Simulation summary

| crystal | system | method | remark | result |
|---|---|---|---|---|
| low-density amorphous structure of InGaZnO4 at 4.75 grams per cubic centimetre | In atom (bonded to 5 O; 3.80 Å from the defect) at an O vacancy holding one H (charge +1; as H on metal; the missing O was bonded to 1 In, 2 Ga and 1 Zn; nearest metals Ga at 1.9 Å, Ga at 2.2 Å, In at 2.3 Å, Zn at 2.5 Å and Ga at 3.0 Å) | HSE06 on r2SCAN geometries | such values missed their lab check, which had only other elements; a learned potential made the glass | indium-115 quadrupolar coupling C_Q -232 MHz |
| amorphous oxide of In and Zn in the atomic ratio 1:2 | In atom (bonded to 6 O at 2.09 to 2.52 Å), defect-free, melt-quenched sample 1 | r2SCAN | such values missed their lab check, which had only other elements; a learned potential made the glass | indium-115 quadrupolar coupling C_Q 313 MHz; EFG tensor asymmetry 0.44 |
| non-crystalline In–Ga–Zn oxide with [In]:[Ga]:[Zn] = 3:1:2 | In atom (bonded to 5 O; to 6 O without the defect; 2.56 Å from the defect) at an O vacancy (charge +2; the missing O was bonded to 2 In and 1 Ga; nearest metals Ga at 2.4 Å, In at 2.6 Å, Ga at 3.2 Å, In at 3.3 Å and Zn at 3.4 Å) | HSE06 on r2SCAN geometries | such values missed their lab check, which had only other elements; a learned potential made the glass; the sign means little, as η is near 1 | indium-115 quadrupolar coupling C_Q 183 MHz |
| amorphous In-Ga-Zn oxide (In:Ga:Zn = 2:1:1) | In atom (bonded to 6 O at 2.09 to 2.29 Å), defect-free, quenched sample 3 | r2SCAN | such values missed their lab check, which had only other elements; a learned potential made the glass | indium-115 quadrupolar coupling C_Q -93 MHz; EFG tensor asymmetry 0.58 |
| amorphous oxide of In and Zn in the atomic ratio 1:3 | In atom (bonded to 6 O; 2.68 Å from the defect) at interstitial H (charge -1; as H on metal; nearest metals Zn at 1.6 Å, Zn at 1.7 Å, In at 2.7 Å, Zn at 2.7 Å and In at 2.8 Å) | r2SCAN | such values missed their lab check, which had only other elements; a learned potential made the glass; usually not the lowest form at this charge | indium-115 quadrupolar coupling C_Q 208 MHz; EFG tensor asymmetry 0.17 |
| amorphous oxide of In and Ga in the atomic ratio 1:1 | In atom (bonded to 5 O; to 6 O without the defect; 2.99 Å from the defect) at interstitial H (charge -1; as a hydroxyl; nearest metals Ga at 2.5 Å, In at 2.6 Å, In at 2.8 Å, In at 2.9 Å and In at 3.0 Å) | LAK on r2SCAN geometries | such values missed their lab check, which had only other elements; a learned potential made the glass; metals trap two of the electrons, and in HSE06 such forms are almost never as stable as charge +1; includes a lasting rearrangement of the glass | indium-115 quadrupolar coupling C_Q 282 MHz |
| non-crystalline In–Ga–Zn oxide with [In]:[Ga]:[Zn] = 10:1:1 | In atom (bonded to 5 O; to 4 O without the defect; 3.19 Å from the defect) at an O vacancy (charge 0; the missing O was bonded to 3 In; nearest metals In at 1.4 Å, In at 2.1 Å, In at 2.2 Å, In at 3.2 Å and In at 3.6 Å) | HSE06 on r2SCAN geometries | such values missed their lab check, which had only other elements; a learned potential made the glass | indium-115 quadrupolar coupling C_Q 297 MHz |
| amorphous oxide of In and Zn in the atomic ratio 2:1 | In atom (bonded to 5 O; 2.97 Å from the defect) at interstitial H (charge -1; as H on metal; nearest metals Zn at 1.6 Å, Zn at 1.7 Å, In at 3.0 Å, Zn at 3.3 Å and In at 3.4 Å) | HSE06 on r2SCAN geometries | such values missed their lab check, which had only other elements; a learned potential made the glass; usually not the lowest form at this charge | indium-115 quadrupolar coupling C_Q -247 MHz |
| amorphous In-Zn oxide (In:Zn = 5:1) | In atom (with a share of the trapped electrons; neighbours O at 2.08, 2.20, 2.21 and 2.28 Å; nearest metal Zn at 2.98 Å; 2.12 Å from the defect) at an O vacancy (charge 0; the missing O was bonded to 4 In; nearest metals In at 2.0 Å, In at 2.1 Å, In at 2.3 Å, In at 2.4 Å and In at 3.5 Å) | LAK on r2SCAN geometries | such values missed their lab check, which had only other elements; a learned potential made the glass; it may ionize in a larger cell | indium-115 quadrupolar coupling C_Q -157 MHz; EFG tensor asymmetry 0.54 |
| non-crystalline In–Ga–Zn oxide with [In]:[Ga]:[Zn] = 2:1:2 | In atom (bonded to 6 O; 3.79 Å from the defect) at interstitial H (charge -1; as a hydroxyl; nearest metals Zn at 2.5 Å, In at 2.6 Å, Ga at 2.6 Å, Zn at 2.6 Å and Zn at 2.7 Å) | r2SCAN | such values missed their lab check, which had only other elements; a learned potential made the glass; it may ionize in a larger cell; metals trap two of the electrons, and in HSE06 such forms are almost never as stable as charge +1 | indium-115 quadrupolar coupling C_Q -268 MHz; EFG tensor asymmetry 0.23 |
| non-crystalline In–Ga–Zn oxide with [In]:[Ga]:[Zn] = 1:3:2 | In atom (bonded to 5 O; to 6 O without the defect; 2.44 Å from the defect) at an O vacancy holding one H (charge -1; as H on metal; the missing O was bonded to 1 In, 1 Ga and 1 Zn; nearest metals Zn at 1.5 Å, Ga at 1.6 Å, In at 2.4 Å, Ga at 3.1 Å and Zn at 3.3 Å) | LAK on r2SCAN geometries | such values missed their lab check, which had only other elements; a learned potential made the glass; the structure isn't a minimum in HSE06; metals trap two of the electrons, and in HSE06 such forms are almost never as stable as charge +1 | indium-115 quadrupolar coupling C_Q -202 MHz |
| non-crystalline In–Ga–Zn oxide with [In]:[Ga]:[Zn] = 4:2:3 | In atom (bonded to 5 O; to 6 O without the defect; 2.27 Å from the defect) at an O vacancy (charge +2; the missing O was bonded to 2 In, 1 Ga and 1 Zn; nearest metals Zn at 2.0 Å, In at 2.3 Å, In at 2.4 Å, Ga at 2.5 Å and Ga at 2.7 Å) | HSE06 on r2SCAN geometries | such values missed their lab check, which had only other elements; a learned potential made the glass | indium-115 quadrupolar coupling C_Q 384 MHz |
| non-crystalline In–Ga–Zn oxide with [In]:[Ga]:[Zn] = 2:2:1 | In atom (bonded to 6 O; 2.59 Å from the defect) at interstitial H (charge -1; as a hydroxyl; nearest metals In at 2.6 Å, In at 2.6 Å, In at 2.7 Å, Ga at 2.8 Å and In at 2.8 Å) | LAK on r2SCAN geometries | such values missed their lab check, which had only other elements; a learned potential made the glass; it may ionize in a larger cell; metals trap two of the electrons, and in HSE06 such forms are almost never as stable as charge +1 | indium-115 quadrupolar coupling C_Q -102 MHz |
| amorphous oxide of In and Ga in the atomic ratio 3:1 | In atom (bonded to 5 O; 3.56 Å from the defect) at an O vacancy holding one H (charge -1; as H on metal; the missing O was bonded to 3 In and 1 Ga; nearest metals In at 2.0 Å, Ga at 2.1 Å, In at 2.5 Å, In at 3.3 Å and In at 3.6 Å) | LAK on r2SCAN geometries | such values missed their lab check, which had only other elements; a learned potential made the glass; it may ionize in a larger cell; metals trap two of the electrons, and in HSE06 such forms are almost never as stable as charge +1; includes a lasting rearrangement of the glass | indium-115 quadrupolar coupling C_Q 274 MHz |
| amorphous In-Ga-Zn oxide (In:Ga:Zn = 3:1:1) | In atom (bonded to 5 O; to 6 O without the defect; 2.76 Å from the defect) at an O vacancy (charge 0; the missing O was bonded to 3 In and 1 Ga; nearest metals In at 1.7 Å, Ga at 1.7 Å, In at 2.6 Å, In at 2.8 Å and In at 3.5 Å) | LAK on r2SCAN geometries | such values missed their lab check, which had only other elements; a learned potential made the glass | indium-115 quadrupolar coupling C_Q 301 MHz |
| non-crystalline In–Ga–Zn oxide with [In]:[Ga]:[Zn] = 5:1:6 | In atom (neighbours O at 2.06, 2.15, 2.18 and 2.32 Å; H at 1.81 Å; nearest metal Zn at 3.10 Å; 1.81 Å from the defect) at an O vacancy holding one H (charge -1; as H on metal; the missing O was bonded to 3 In; nearest metals In at 1.9 Å, In at 2.2 Å, In at 2.4 Å, In at 2.5 Å and Ga at 3.6 Å) | r2SCAN | such values missed their lab check, which had only other elements; a learned potential made the glass; it may ionize in a larger cell; metals trap two of the electrons, and in HSE06 such forms are almost never as stable as charge +1; includes a lasting rearrangement of the glass | indium-115 quadrupolar coupling C_Q -188 MHz; EFG tensor asymmetry 0.89 |